Computed values

Sc-doped GaN in the planar-constrained layered hexagonal phase (50% overall cation substitution, dopants only in every other (0001) plane), stress-free, Ga24Sc24N48 cell by r2SCAN+rVV10 → Sc effective coordination number 4.7, mean Sc bond length 2.095 Å, Ga effective coordination number 4.7, mean Ga bond length 2.095 Å, N effective coordination number 4.7, mean N bond length 2.095 Å
scission of a ring bond in cyclo[C(CHC)CCCHCH]*, yielding CCHCHC(C)CHC*, on Rh(211) by RPBE//rev-vdW-DF2 → barrier height from the adsorbed reactant to the transition state 0.55 eV
β-Si3N4, In(Si) defect, charge -1, no free-carrier scattering, 1e20 defects/cm³ by HSE06 (partly with r2SCAN force constants) + T-matrix and Boltzmann transport (remark: the same calculation in r2SCAN missed its lab check on dopants that give free carriers; the defect's scattering is probably a little low; this method makes the pure crystal's conductivity far too high) → average phonon-defect scattering rate at 2 THz due to force-constant changes only 0.82 ns⁻¹, average phonon-defect scattering rate at 3 THz due to force-constant changes only 12 ns⁻¹, average phonon-defect scattering rate at 4 THz due to force-constant changes only 21 ns⁻¹, average phonon-defect scattering rate at 6 THz due to force-constant changes only 180 ns⁻¹, average phonon-defect scattering rate at 8 THz due to force-constant changes only 170 ns⁻¹, average phonon-defect scattering rate at 12 THz due to force-constant changes only 120 ns⁻¹
α-cristobalite SiO2(101) surface with a single-silanol density of 4.9 nm⁻², reaction O-Hf(NEt2)3* → O-Hf(NHEt)(NEt2)2* + CH2=CH2 (alkene elimination; following O-H* + Hf(NEt2)4 → O-Hf(NEt2)3* + HNEt2; the grafted Hf is bonded to one O and one OH of the surface), 1.63 nm² cell by transition-state theory on HSE06-D3(BJ)//r2SCAN+rVV10 (remark: not checked against measurements) → decadic logarithm of the kinetic constant in 1/s for an intermediate crossing the barrier at 100 °C -20.8, decadic logarithm of the kinetic constant in 1/s for an intermediate crossing the barrier at 200 °C -13.6, decadic logarithm of the kinetic constant in 1/s for an intermediate crossing the barrier at 300 °C -8.9, decadic logarithm of the kinetic constant in 1/s for an intermediate crossing the barrier at 400 °C -5.6
EI fragmentation H2SO4 + e⁻ → [OH]⁺ + SO2(OH) + 2e⁻ (gas phase), parent molecule: sulfuric acid by ωB97M-V//ωB97X-D3(BJ) (remark: not checked against measurements) → thermochemical threshold E_th(0 K) 16.85 eV
rhombohedral perovskite AlLaO3, Sn(Al) defect, charge +1 by r2SCAN (remark: such values missed their lab check, which had only other elements) → initial-state La 3d core-level shift (CLS) in binding energy vs. pristine bulk, mean over 8 atoms 3.4 Å from the defect centre 0.16 eV, Al 2p XPS binding energy shift from the pristine host (initial-state approximation, one atom 3.8 Å away from the defect center) 0.09 eV, Al 2p XPS binding energy shift from the pristine host (initial-state approximation, one atom 5.4 Å away from the defect center) 0.09 eV
TaN (P-6m2), O trapped at a vacancy of N, O next to 6 Ta and 8 N by r2SCAN → minimum O-Ta distance 2.26 Å, minimum O-N distance 2.89 Å, off-centre distance of oxygen from the closest ideal nitrogen site (vacated) 0.00 Å
Mo(110) with 3.6 Cl per nm² on its terrace, etch step *MoCl2 + *Cl → MoCl3(g) (the Mo is an adatom, and takes Cl from the terrace), 1.12 nm² cell by RPBE//r2SCAN+rVV10 (remark: not checked against measurements; a higher saddle may lie on the way; other bonds change too) → activation energy E_a 1.30 eV, transition-state energy relative to the adsorbed products 0.05 eV